Simulation summary

formula  space group  system  functional  remark  result
Pb2SnTiO6  Fm-3m  (001)-plane biaxial strain: +2.25%  DFT (LDA)  -  hole mass (harmonic mean over directions) 0.471 m_e
pyrite-type PtN2  -  (111)-plane biaxial strain: -1.5%  N12  -  calculated band gap 1.53 eV
K2ZrPoO6  P4/mmm  P4/mmm-type order, 33% pairs of dissimilar atoms  MN12-SX  -  calculated band gap 0.00 eV
ordered Ba2AlGeAs0.5P0.5  Pm  -  hybrid DFT (HSE06)  -  calculated band gap 0.58 eV
Sn3Pt2Se10  P-3m1  ε_biax = +2% in the (0001) plane, all other strains zero  r2SCAN+D3(BJ)  -  calculated band gap 0.00 eV
monoclinic GdNbO4  -  (001)-plane biaxial strain: +3%  hybrid DFT (HSE06)  -  net moment 1.17 μB per atom
BiPSe3  P21/m  -  DFT (r2SCAN)  -  density 6.030 g/cm³; mean distance to the nearest neighbour 2.545 Å; lattice constant a 6.125 Å; lattice constant b 3.874 Å; lattice constant c 11.15 Å; β of the conventional cell 96.75 °
1T-VSe2  P-3m1  -  rMGGAC  -  density of states within about 0.2 eV of the Fermi level 0.545 states/eV per atom; mean Fermi velocity 1.103 10⁵ m/s; spin polarisation near the Fermi level 89.17 %; largest spin moment on one atom 1.391 μB
C14H24Ge2  C2/m  -  HISS  doubtful  mean electron mass 2.20 electron masses
Zr2CoPtCu2In2  P-4m2  -  MACE-MPA-0 (machine-learned potential)  -  elastic constant C44 71.64 GPa; Poisson's ratio (Hill average) 0.351; longitudinal speed of sound in a polycrystal 4.413 km/s; transverse speed of sound in a polycrystal 2.114 km/s; elastic Debye temperature 275.6 K
NdOI  P4/nmm  -  r2SCAN+D3(BJ)  doubtful: the cell isn't fully relaxed  calculated band gap 1.56 eV
CdAt2  I-42d  -  DFT (r2SCAN)  -  hole mass (harmonic mean over directions) 0.547 m_e; shear modulus (Hill average) 4.44 GPa; Young's modulus (Hill average) 11.26 GPa; elastic constant C11 11.31 GPa; elastic constant C12 4.16 GPa